Simulation summary

Compound; Space group; Case; Method; Remark; Binding-energy shift of the Te 3d photoemission peak from its position in the defect-free material [eV]
zinc-blende CdTe; #216; point defect Te_i, charge 0, atom: Te with 1 Te at 2.75 Å and 2 Cd at 2.77 to 2.87 Å, part of the defect; HSE06 ΔSCF on r²SCAN geometries; such values missed their lab check, which had only other elements; -0.21